DFT results

According to HSE06-D3(BJ), the band of the scissor of NH2 bonded to Si (2 modes per cell) at the reacting site after the step N-H* + RuCp2 → N-Ru(C5H5)* + CpH on β-Si3N4(0001) with 6.0 NH2 and 6.0 NH per nm² (1.5 nm² cell) (remark: not checked against measurements; the product may have lower forms) has an IR band intensity per simulation cell (electric field along the surface normal) of 14 km/mol.